{"formula": "Sn5Si3C2", "sg": "Cm", "xc": "GGA-PBE", "atomic volume [Å³ per atom]": 21.2}
{"formula": "WSTe", "sg": "P3m1", "xc": "PBE+D3(BJ)", "atomic volume [Å³ per atom]": 20.5}
{"formula": "CeMo2CSi2", "sg": "P4/mmm", "xc": "GGA-PBEsol", "atomic volume [Å³ per atom]": 15.4}
{"formula": "intermetallic GdAgCu5", "sg": "R-3m", "xc": "PBE+U", "atomic volume [Å³ per atom]": 15.6}